We ran PET-OMat-S (machine-learned potential) on a neutral Se-site vacancy (V_Se) (site 2 of 3) in a sheet of Sb₄SSe₅ (20-atom cell, from the pure elements) and found that its defect formation energy is 1.4 eV.
When a neutral Cd vacancy in CdZnSeTe in R3m (28-atom cell, from the pure elements) is calculated with DFT (r2SCAN) (remark: doubtful: it includes the strain energy of another functional's geometry), the defect formation energy is 3.5 eV.
When neutral antisite Si on the C sublattice (Si_C) (site 4 of 5) in Si₆C₅Ge in P1, triclinic (24-atom cell, from the pure elements) is calculated with DFT-PBEsol, the defect formation energy is 3.5 eV.
We ran rev-vdW-DF2 on neutral antisite Ge on the Sn sublattice (Ge_Sn) (site 1 of 4) in Sn₄Ge₇Si in P3m1, trigonal (36-atom cell, from the pure elements) (remark: doubtful: it includes the strain energy of another functional's geometry) and found that its defect formation energy is -0.2 eV.
When a neutral native Se interstitial (Seᵢ) in W₃MoS₇Se in P3m1, trigonal (48-atom cell, from the pure elements) is calculated with r²SCAN+D3(BJ)-ATM (remark: doubtful: it includes the strain energy of another functional's geometry), the defect formation energy is 3.4 eV.
We ran DFT (r2SCAN) on a neutral Ru vacancy in RuNiAl3 in I4mm (25-atom cell, from the pure elements) and found that its defect formation energy is 2.4 eV.
We ran LAK on a neutral Na vacancy (6-fold site) in Na3AlP2 in C2/c (24-atom cell, from the pure elements) (remark: doubtful: it includes the strain energy of another functional's geometry) and found that its defect formation energy is 1.9 eV.
We ran DFT (r2SCAN) on a neutral N interstitial defect (Nᵢ) in TiAl in P6̄m2, hexagonal (36-atom cell, Ti-rich) and found that its defect formation energy is -2.1 eV.
We ran DFT-PBEsol on a neutral Cu-site vacancy (V_Cu) (site 4 of 4) in InCu₇O₄ in C2/m, monoclinic (24-atom cell, from the pure elements) and found that its defect formation energy is 0.4 eV.
We ran DFT-PBEsol on a neutral O-site vacancy (V_O) (site 2 of 3) in theta-Al₂O₃ (30-atom cell, O-rich) and found that its defect formation energy is 6.7 eV.
When a neutral Al-site vacancy (V_Al) (site 3 of 3) in TiAl₃O₆ in R3, rhombohedral (40-atom cell, from the pure elements) is calculated with r²SCAN+D3(BJ) (remark: doubtful: it includes the strain energy of another functional's geometry), the defect formation energy is 1.4 eV.
We ran DFT (r2SCAN) on a neutral Mo-site vacancy (V_Mo) in TiMoC₂ in R3̄m, rhombohedral (28-atom cell, from the pure elements) and found that its defect formation energy is 4.0 eV.
When a neutral Mo-site vacancy (V_Mo) (site 2 of 2) in delta-MoN in P6₃mc, hexagonal (32-atom cell, N-rich) is calculated with DFT (r2SCAN), the defect formation energy is 0.1 eV.
When a neutral Li interstitial in Ga2Al2N3P in P3m1 (32-atom cell, from the pure elements) is calculated with PBE+D3(BJ) (remark: doubtful: it includes the strain energy of another functional's geometry), the defect formation energy is 1.3 eV.
We ran DFT-PBE on a neutral Ti-site vacancy (V_Ti) (site 4 of 4) in Ti₆CN₅ in Cmmm, orthorhombic (24-atom cell, from the pure elements) and found that its defect formation energy is 4.5 eV.
When a neutral Ni-site vacancy (V_Ni) (site 1 of 2) in CoNi₃Si₈ in Cmmm, orthorhombic (24-atom cell, from the pure elements) is calculated with DFT (LDA) (remark: doubtful: it includes the strain energy of another functional's geometry), the defect formation energy is 2.9 eV.
We ran DFT (LDA) on a neutral S-site vacancy (V_S) (next to 3 W) in NbWS₄ in P6̄m2, hexagonal (24-atom cell, from the pure elements) (remark: doubtful: it includes the strain energy of another functional's geometry) and found that its defect formation energy is 4.1 eV.
When neutral antisite Al on the Sb sublattice (Al_Sb) (next to 1 Al and 3 In) in InAlSb₂ in P3m1, trigonal (36-atom cell, from the pure elements) is calculated with optB88-vdW (remark: doubtful: it includes the strain energy of another functional's geometry), the defect formation energy is 1.2 eV.
We ran PET-OMat-S (machine-learned potential) on a neutral Mo vacancy in MoVSTe3 in P3m1 (24-atom cell, from the pure elements) (remark: doubtful: it includes the strain energy of another functional's geometry) and found that its defect formation energy is 2.6 eV.
We ran MS2 on a neutral As vacancy (site 2 of 2) in Al4PSbAs2 in I-4 (32-atom cell, from the pure elements) (remark: doubtful: it includes the strain energy of another functional's geometry) and found that its defect formation energy is 4.1 eV.
We ran rev-vdW-DF2 on a neutral C vacancy in rock-salt NbC in Fm-3m (32-atom cell, Nb-rich) (remark: doubtful: it includes the strain energy of another functional's geometry) and found that its defect formation energy is -0.9 eV.
We ran DFT (LDA) on a neutral native O interstitial (Oᵢ) in HfZrGe₂O₈ in I4̄, tetragonal (24-atom cell, from the pure elements) (remark: doubtful: it includes the strain energy of another functional's geometry) and found that its defect formation energy is 1.2 eV.
We ran rSCAN on a neutral O vacancy (site 2 of 2) in ScSi2TaO8 in I-4m2 (36-atom cell, from the pure elements) (remark: doubtful: it includes the strain energy of another functional's geometry) and found that its defect formation energy is 5.9 eV.
When a neutral native Ba interstitial (Baᵢ) in ThCr2Si2-type BaRu₂As₂ in I4/mmm, tetragonal (25-atom cell, from the pure elements) is calculated with PET-MAD-S 1.6 (machine-learned potential), the defect formation energy is 4.1 eV.